Pt2AuTe3 in P-3m1, (0001) surface, 5.1 Å film
functional: SOGGA
remark: doubtful: it includes the strain energy of another functional's geometry
γ_surf: 0.4 J/m²

Co3PdNi2 intermetallic in #123, (110) surface plane, t_film = 7.1 Å
functional: DFT (LDA)
electron work function: 4.7 eV